First-principles data

Calculations on the reaction O-SiH2I* + H2O2 → O-SiHI(OH)* + H2O (oxidant's insertion; following O-H* + SiH2I2 → O-SiH2I* + HI; the grafted Si is bonded to one O of the surface) on α-cristobalite SiO₂(101) surface with 4.9 single silanol groups/nm² (1.63 nm² supercell) with r²SCAN+rVV10 (remark: not checked against measurements) yield an energy change on reactant adsorption (adsorbed minus separated) of -0.72 eV.